First-principles data

Compound; Case; Theory; Remark; ΔSBH for electrons (positive = increase in effective work function) [eV]
O on N's site in a stack of amorphous HfO2 between TiN(111) electrodes with 5.2 more O per nm²; 3.6 Å inside the electrode from interface 1, at a site bonded to 6 Ti, 8.6×10¹³ per cm²; HSE06 hybrid DFT; "one site in one model; run without spin; only its sign was checked against measurements"; -0.01
Cl_i in the Mo(110)/a-Al2O3/Mo(110) stack with 6.2 excess O per nm²; 2.2 Å from the electrode's outer plane at interface 1, 8.9×10¹³ per cm²; DFT (PBEsol); "one site in one model; includes another atom's leaving its site; another form of the defect shifts it differently; only its sign was checked against measurements"; 0.34